{"compound": "gas-phase dissociative ionization e⁻ + Ru(CO)4(py) → Ru(CO)3(py)⁺ + CO + 2 e⁻", "system": "py: pyridine", "method": "r2SCAN-D4//ωB97X-D3(BJ)", "remark": "not checked against measurements", "thermodynamic threshold (T = 0 K) [eV]": 7.98}
{"compound": "gas-phase silyl group transfer between IrCl(CO)3 and SiHCl3 producing Ir(SiCl3)(CO)3 and HCl", "method": "transition-state theory with Eckart tunneling on PBE0-D3(BJ)//ωB97X-D3(BJ)", "remark": "not checked against measurements", "log10 k at 100 °C (high-pressure limit, k in cm³ molecule⁻¹ s⁻¹)": -20.9, "log10 k at 200 °C (high-pressure limit, k in cm³ molecule⁻¹ s⁻¹)": -19.9, "log10 k at 300 °C (high-pressure limit, k in cm³ molecule⁻¹ s⁻¹)": -19.1, "log10 k at 400 °C (high-pressure limit, k in cm³ molecule⁻¹ s⁻¹)": -18.6}
{"compound": "amorphous In-Ga-Zn-O (In:Ga:Zn = 1:4:1)", "system": "In atom (bonded to 5 O and 1 H; to 5 O without the defect; 1.82 Å from the defect) at interstitial H (charge -1; as H on metal; nearest metals Zn at 1.7 Å, In at 1.8 Å, Ga at 2.8 Å, Ga at 2.9 Å and Ga at 3.4 Å)", "method": "r2SCAN", "remark": "not checked against measurements; a learned potential made the glass; usually not the lowest form at this charge; without the cell's charged background, about 0.2 eV higher per unit of positive charge; with the core hole its sign may differ", "initial-state In 1s core-level binding energy shift relative to the In average in the defect-free film [eV]": -0.28, "In 1s BE shift (initial state only, same atom, defective minus pristine) [eV]": -0.46}
{"compound": "AlCl3 adsorbed on the Al-terminated NiAl(100) surface", "method": "rev-vdW-DF2", "ΔZPE of adsorption [eV]": 0.01, "total net Bader charge summed over the adsorbate atoms [e]": -1.40, "ΔΦ (after minus before adsorption) at one adsorbate per 1.0 nm² [eV]": 0.68, "highest harmonic vibrational frequency of the adsorbate [cm^-1]": 526}
{"compound": "monoclinic HfO2", "system": "silicon substitutional on hafnium next to a nitrogen interstitial (Si_Hf–N_i), charge +2, spin 1/2, about C1 symmetry, nucleus: Hf with 7 O at 1.99 to 2.26 Å, 3.2 Å from the atom with the most spin", "method": "HSE06", "∫(ρ↑ − ρ↓) dV over the atom's Voronoi cell [electrons]": 0.003, "atomic d spin population ρ_d (PAW sphere) [electrons]": 0.001}
{"compound": "fluorinated α-Al2O3(0001) with 15.3 F/nm²", "system": "reaction Al(CH3COO)2* + F* + CH3COOH(g) → Al(CH3COO)3* + HF(g) at a top Al atom (originally bonded to 3 O and 3 F), 1.37 nm² supercell", "method": "HSE06-D3(BJ)//r2SCAN+rVV10", "remark": "not checked against measurements", "ΔE_uptake of the ligand [eV]": -0.11}
{"compound": "Aurivillius-phase SrBi2Ta2O9", "space_group": "Cmc21, #36", "system": "Ir atom occupying a Bi lattice site", "method": "r2SCAN with HSE06 band edges", "remark": "a further charge may be stable", "minimum stable charge state [e]": -2}
{"compound": "an adlayer of NH3 on Al-terminated Ni2Al3(10-11)", "system": "1.21 nm² cell", "method": "rev-vdW-DF2", "remark": "not checked against measurements", "mean energy of adsorption per adsorbed species at 0.8 nm⁻² (more negative = stronger binding, zero = unbound) [eV]": -1.12, "mean energy of adsorption per adsorbed species at 4.1 nm⁻² (more negative = stronger binding, zero = unbound) [eV]": -0.94, "mean energy of adsorption per adsorbed species at 5.8 nm⁻² (more negative = stronger binding, zero = unbound) [eV]": -0.77, "mean energy of adsorption per adsorbed species at 8.3 nm⁻² (more negative = stronger binding, zero = unbound) [eV]": -0.58}
{"compound": "amorphous In-Ga-Zn-O (In:Ga:Zn = 1:1:2)", "system": "O atom (neighbours Zn at 1.98 Å (which has 4 O), Zn at 1.99 Å (4 O), In at 2.18 Å (6 O), In at 2.18 Å (6 O)), pristine structure from quench run 8, 1 eV line broadening, absolute energy scale set by the measured peak of ZnO", "method": "r2SCAN with a full core hole", "remark": "not checked against measurements; a learned potential made the glass", "O K-edge σ_abs at peak 1 of 2 [Mb]": 1.03, "O K-edge absorption cross section at the 2nd of 2 peaks [Mb]": 0.85}
{"compound": "monoclinic Ga2O3", "system": "beryllium substitutional on gallium next to a magnesium substitutional on gallium (BeGa–MgGa), charge -1, spin 1/2, on the Ga site with 4 O at a mean 1.84 Å and the Ga site with 6 O at a mean 2.00 Å, about C1 symmetry, nucleus: Mg with 6 O at 2.00 to 2.17 Å, part of the defect, 2.17 Å from the atom with the most spin", "method": "HSE06", "remark": "the isotropic part lacks core polarization", "²⁵Mg principal hyperfine coupling constant of smallest magnitude [MHz]": 1.19, "²⁵Mg HFC principal component A_ii (middle in magnitude) [MHz]": 1.90, "largest-magnitude principal value of the ²⁵Mg hyperfine tensor [MHz]": 1.91}
{"compound": "protolytic elimination of HCl from SiHCl3 + PH3 to form PH2SiHCl2 in the gas phase", "method": "ωB97X-D3(BJ)", "change in entropy from reactants to products at 298 K and 1 bar [J/(mol K)]": 5.3, "ΔZPE of reaction [kJ mol⁻¹]": -2.8}
{"compound": "gas-phase ion-pair formation e⁻ + Ru(vtms)(CO)3 → Ru(CO)3⁻ + SiMe3(vinyl)⁺ + e⁻", "system": "vtms: vinyltrimethylsilane", "method": "B2GP-PLYP-D3(BJ)//ωB97X-D3(BJ)", "remark": "not checked against measurements", "thermodynamic threshold (T = 0 K) [eV]": 9.00}